Computed values

crystal, space group, case, theory, remark, result
the gas-phase ion-pair formation e⁻ + SnF2 → SnF⁺ + F⁻ + e⁻, -, -, PBE0-D3(BJ)//ωB97X-D3(BJ), not checked against measurements, thermodynamic threshold energy at 0 K 9.16 eV
RuCl₂(CO)₂* → RuCl(CO)₂* + Cl* on Ru(0001), -, -, harmonic transition-state theory on RPBE//rev-vdW-DF2, -, "lg(k_fwd/s⁻¹) at 200 °C 11.8; lg(k_fwd/s⁻¹) at 300 °C 12.0; lg(k_fwd/s⁻¹) at 400 °C 12.1; log10 of the reverse rate constant in s⁻¹ at 300 °C, per site at unit coverages 11.0"
Ga-doped Σ9 (221)[11̄0] symmetric tilt grain boundary of fcc Al, -, "substituting on the most compressed Al site, one solute atom per 0.96 nm²", DFT-r2SCAN, this method missed its lab check, "ΔE_seg (bulk Al substitutional reference, negative = exothermic segregation) -0.02 eV"
amorphous InGaO_x (In/Ga = 2/1), -, "O atom (bonded to 2 In and 1 Ga; to 1 In and 2 Ga without the defect; 3.71 Å from the defect) at an O vacancy (charge 0; the missing O was bonded to 1 In and 2 Ga; nearest metals In at 1.7 Å, Ga at 1.8 Å, Ga at 2.5 Å, Ga at 3.3 Å and In at 3.4 Å)", LAK on r²SCAN geometries, such values missed their lab check; a learned potential made the glass; includes a lasting rearrangement of the glass, ¹⁷O QCC (C_Q) 6.05 MHz
amorphous InGaO_x (In/Ga = 1/1), -, "In atom (bonded to 6 O at 2.06 to 2.36 Å), defect-free, quenched sample 1", LAK on r²SCAN geometries, "such values missed their lab check, which had only other elements; a learned potential made the glass", ¹¹⁵In quadrupole coupling C_Q (eQV_zz/h) -233 MHz
clean Co(0001) surface, -, "S atom (bonded to H and C, and to 2 Co of the surface) of intact adsorbed EtSH, coverage 1.19 per nm²", PBEsol ΔSCF on r²SCAN+rVV10 geometries, "its lab check passed, but had no case like this; at best metastable, as a reacted form is lower", Fermi-referenced S 2p3/2 XPS binding energy calibrated to a single measured peak 163.81 eV
the gas-phase dissociative electron attachment e⁻ + TaEtCl3 → TaEtCl2⁻ + Cl, -, -, B2GP-PLYP-D3(BJ)//ωB97X-D3(BJ), not checked against measurements; a ground state's spin is unsure, thermodynamic threshold energy at 0 K 3.65 eV
rutile MgF2, P42/mnm, As on Mg's site, DFT-r2SCAN, -, "shortest As–F separation, defect charge -1 2.12 Å; As dopant offset from the lattice site at q = -1 0.02 Å; shortest As–F separation, defect charge -2 1.99 Å; As dopant offset from the lattice site at q = -2 1.11 Å; shortest As–F separation, defect charge -3 1.99 Å; As dopant offset from the lattice site at q = -3 1.23 Å"
aqueous equilibrium [PbF3]⁻ + F⁻ ⇌ [PbF4]²⁻, -, -, ωB97M-V/SMD//B3LYP-D4 with no outer waters, this method missed its lab check; the method's mean absolute error on like measurements is 8.1 log units, log₁₀ K_bind (25 °C) 1.0; standard reaction free energy ΔG° at 25 °C -5.4 kJ mol⁻¹
O vacancy in amorphous HfO₂ stack with Ru(0001) electrodes, -, "2.2 Å from the electrode's outer plane at interface 1, at a site bonded to 3 Hf + 1 Ru, 10.5×10¹³ per cm²", DFT-PBEsol, one site in one model, defect-induced gain in Bader electrons of the electrode 0.88
interstitial O in non-crystalline In-Zn oxide of metal ratio In:Zn = 1:1, -, "at a site where it rests at charge 0 as a peroxide ion, with O bonded to Zn at 2.16 Å, In at 2.18 Å, In at 2.30 Å, and O bonded to Zn at 2.16 Å, In at 2.16 Å, In at 2.39 Å, Fermi level at the conduction band minimum, against ½O2", DFT-HSE06, "a learned potential made the glass; not checked against measurements, and a related check on crystals missed; a single hole may be bound too weakly; one site in one model; a lower form of another sort isn't counted", E_f (q = -1) 0.83 eV
reaction [In(H₂O)₆]³⁺ + CH₄N₂O ⇌ [In(CH₄N₂O)(H₂O)₅]³⁺ + H₂O in aqueous solution, -, "ligand, in any protonation state: urea", ωB97M-V/C-PCM//B3LYP-D4 with no outer waters, the same calculation in ωB97M-V/SMD missed its lab check, log₁₀ K_bind (25 °C) 4.6